Computed values

formula  symmetry  theory  result
TlFe(CO3)2  R-3  r²SCAN + spin-orbit coupling  orbital moment of Fe with magnetisation in the [0.53 1 −0.86] direction 0.017 Bohr magnetons; orbital moment of Fe with magnetisation in the [0.03 1 0.06] direction 0.016 Bohr magnetons
Sr3Ag2Fe2O5Se2  I4/mmm  r²SCAN + spin-orbit coupling  Fe orbital moment for magnetization along the c axis 0.018 Bohr magnetons; orbital moment μL of Fe with magnetisation parallel to [110] 0.018 Bohr magnetons
La2FeAl  Cm  r²SCAN + spin-orbit coupling  orbital magnetic moment of iron with spins along the b axis 0.039 Bohr magnetons; orbital magnetic moment of aluminum with spins along the b axis -0.006 Bohr magnetons; orbital moment of Fe with magnetisation in the [0.43 0 1] direction 0.035 Bohr magnetons; orbital moment of Al with magnetisation in the [0.43 0 1] direction -0.003 Bohr magnetons
Ra2GdOsO6  Fm-3m  r²SCAN + spin-orbit coupling  Gd orbital moment for magnetization along the c axis 0.034 Bohr magnetons; Os orbital moment for magnetization along the c axis -0.079 Bohr magnetons; orbital moment μL of Gd with magnetisation parallel to [110] 0.016 Bohr magnetons; orbital moment μL of Os with magnetisation parallel to [110] -0.078 Bohr magnetons; orbital moment μL of O with magnetisation parallel to [110] 0.008 Bohr magnetons
CoNi14Ir  Amm2  r²SCAN + spin-orbit coupling  orbital magnetic moment of iridium with spins along the a axis 0.095 Bohr magnetons; Ir orbital moment for magnetization along the c axis 0.096 Bohr magnetons
MoCrRh6  P4/mmm  r²SCAN + spin-orbit coupling  Cr orbital moment for magnetization along the c axis 0.003 Bohr magnetons; orbital moment μL of Mo with magnetisation parallel to [110] -0.013 Bohr magnetons; orbital moment μL of Cr with magnetisation parallel to [110] -0.001 Bohr magnetons
ScFe4Ga8  I4/mmm  r²SCAN + spin-orbit coupling  Sc orbital moment for magnetization along the c axis -0.014 Bohr magnetons; orbital magnetic moment of scandium with spins along the a axis -0.011 Bohr magnetons; orbital magnetic moment of iron with spins along the a axis 0.052 Bohr magnetons
D022 VPt3  -  r²SCAN + spin-orbit coupling  V orbital moment for magnetization along the c axis 0.059 Bohr magnetons
Mn3IrTe8  R-3m  r²SCAN + spin-orbit coupling  Mn orbital moment for magnetization along the c axis 0.053 Bohr magnetons; orbital magnetic moment of iridium with spins along the a axis 0.069 Bohr magnetons
CaZrNi10  Pmmm  r²SCAN + spin-orbit coupling  Zr orbital moment for magnetization along the c axis -0.007 Bohr magnetons
antiperovskite Mn3InN  -  r²SCAN + spin-orbit coupling  Mn orbital moment for magnetization along the c axis 0.011 Bohr magnetons; orbital magnetic moment of manganese with spins along the a axis 0.010 Bohr magnetons
V4FeGaC2  P-6m2  r²SCAN + spin-orbit coupling  Fe orbital moment for magnetization along the c axis 0.040 Bohr magnetons
MnFe3Al2  Cmmm  r²SCAN + spin-orbit coupling  Mn orbital moment for magnetization along the c axis 0.015 Bohr magnetons; Al orbital moment for magnetization along the c axis 0.000 Bohr magnetons; orbital magnetic moment of manganese with spins along the a axis 0.022 Bohr magnetons; orbital magnetic moment of aluminum with spins along the a axis -0.002 Bohr magnetons
LiTlMnCl6  P312  r²SCAN + spin-orbit coupling  Mn orbital moment for magnetization along the c axis 0.004 Bohr magnetons; orbital moment μL of Mn with magnetisation parallel to [1 −1 0] 0.004 Bohr magnetons
Fe2Rh  I4/mmm  r²SCAN + spin-orbit coupling  Fe orbital moment for magnetization along the c axis 0.059 Bohr magnetons; Rh orbital moment for magnetization along the c axis 0.061 Bohr magnetons; orbital magnetic moment of iron with spins along the a axis 0.060 Bohr magnetons; orbital magnetic moment of rhodium with spins along the a axis 0.068 Bohr magnetons
chromium germanium carbide MAX phase  -  r²SCAN + spin-orbit coupling  Cr orbital moment for magnetization along the c axis -0.017 Bohr magnetons; Ge orbital moment for magnetization along the c axis 0.004 Bohr magnetons; orbital magnetic moment of chromium with spins along the a axis -0.009 Bohr magnetons; orbital magnetic moment of germanium with spins along the a axis -0.001 Bohr magnetons
Co3Rh2  Immm  r²SCAN + spin-orbit coupling  orbital magnetic moment of rhodium with spins along the b axis 0.056 Bohr magnetons; Rh orbital moment for magnetization along the c axis 0.066 Bohr magnetons
Mn2Pd3Pt3  Pmmm  r²SCAN + spin-orbit coupling  orbital magnetic moment of manganese with spins along the a axis 0.024 Bohr magnetons; orbital magnetic moment of manganese with spins along the b axis 0.020 Bohr magnetons
Mn2WGe  I4/mmm  r²SCAN + spin-orbit coupling  Mn orbital moment for magnetization along the c axis 0.020 Bohr magnetons
Rb5CoO2Se  P4/mmm  r²SCAN + spin-orbit coupling  Co orbital moment for magnetization along the c axis 0.015 Bohr magnetons; O orbital moment for magnetization along the c axis -0.001 Bohr magnetons; orbital magnetic moment of oxygen with spins along the a axis 0.002 Bohr magnetons
RbMnInI4  P21/m  r²SCAN + spin-orbit coupling  orbital magnetic moment of manganese with spins along the b axis 0.035 Bohr magnetons; orbital moment of Mn with magnetisation in the [1 0 0.58] direction 0.028 Bohr magnetons
LaMn2Al9  P6/mmm  r²SCAN + spin-orbit coupling  Mn orbital moment for magnetization along the c axis 0.016 Bohr magnetons; orbital magnetic moment of manganese with spins along the a axis 0.018 Bohr magnetons
Sc2VTe4  Cm  r²SCAN + spin-orbit coupling  orbital moment of V with magnetisation in the [1 −0.02 −0.28] direction -0.001 Bohr magnetons; orbital moment of V with magnetisation in the [0 1 −0.02] direction 0.006 Bohr magnetons
K2Fe(PO4)2  P-3  r²SCAN + spin-orbit coupling  orbital moment of Fe with magnetisation in the [0.27 1 −0.50] direction 0.004 Bohr magnetons; orbital moment of Fe with magnetisation in the [1 0.74 0.26] direction 0.011 Bohr magnetons